{"formula": "rhombohedral LuScB2O6", "sg": "R-3", "case": "+1% uniaxial strain along [0001], other dimensions held", "xc": "PBEsol", "lowest optical phonon at the zone centre (negative if imaginary) [cm⁻¹]": 123.1}